The etch step (*O)2SiF2 + CF2(g) → (*O)SiF2-CF2-*O (CF2 inserting into the Si-O back bond) on amorphous SiO2 with a surface F coverage of 4.1 nm⁻² (initial bonds (Å) of one Si at the site: F 1.56, F 1.58, O 1.60, O 1.61, bond broken: 1.61 Å, cell area: 1.45 nm²) was studied in HSE06-D3(BJ)//r2SCAN+rVV10 (remark: r2SCAN+rVV10 missed its lab check on barriers; one patch of a glass that a learned potential made; one site of one small amorphous model; the surface is metastable, as it has a lower form), where its activation barrier (from the adsorbed state) equals 0.55 eV, its transition-state energy (relative to the separated reactants) equals 0.35 eV, its reverse barrier equals 1.06 eV and its overall barrier (largest rise from any state to a later one) equals 0.55 eV.

Within RPBE//r2SCAN+rVV10, the reaction SiMe3Cl → SiMe3* + Cl* (dissociative adsorption) on bare p(2×2) reconstruction of Si(100), dimers buckled (1.18 nm² slab cell) (remark: r2SCAN+rVV10 missed its lab check on barriers) is found to have an activation barrier (from the adsorbed state) of 0.45 eV, a transition-state energy (relative to the separated reactants) of 0.48 eV, a reverse barrier of 1.73 eV and an overall barrier (largest rise from any state to a later one) of 0.48 eV.